DFT results

Task: estimate the scalar-relativistic Hartree-Fock result for a two-atom system of uncharged O and Se in free space (lowest electronic state found, classical scattering by the repulsive part of the potential, by centre-of-mass energy) (remark: not checked against measurements).
Answer: diffusion cross section at 100 eV 2.53 Å², diffusion cross section at 300 eV 1.51 Å², diffusion cross section at 1000 eV 0.703 Å² and diffusion cross section at 3000 eV 0.313 Å²

Q: What does scalar-relativistic ωB97M-V give for an isolated pair of neutral Cu and Cd atoms (lowest electronic state found, classical scattering by the repulsive part of the potential, by centre-of-mass energy) (remark: not checked against measurements)?
A: The diffusion cross section at 100 eV is 4.38 Å², the diffusion cross section at 300 eV is 2.75 Å², the diffusion cross section at 1000 eV is 1.48 Å² and the diffusion cross section at 3000 eV is 0.796 Å².